When (111) cleavage through a layer of substitutional Ag on Al sites in cubic Al (Fm-3m, no. 225) (3.63 Ag atoms/nm² (1 per 4 primitive surface cells), charge-neutral supercell, cleaved between atomic layers 2.30 Å apart) is calculated with r²SCAN (remark: not checked against measurements), the relaxed W_sep (total for the two surfaces) is 1.706 J/m^2.

We ran harmonic transition-state theory on RPBE//rev-vdW-DF2 on the fragmentation of a C6 chain adsorbed on Si-terminated NbSi2(10-12) into 2 surface-bound CCC species (chain-C6: a chain of bare carbon atoms) (remark: the surface itself rearranges) and found that its log10 of the forward rate constant in s⁻¹ at 200 °C is -1.3, its log10 of the forward rate constant in s⁻¹ at 300 °C is 1.5, its log10 of the forward rate constant in s⁻¹ at 400 °C is 3.5 and its log10(k_rev/s⁻¹) at 300 °C, per site at unit coverages is -3.7.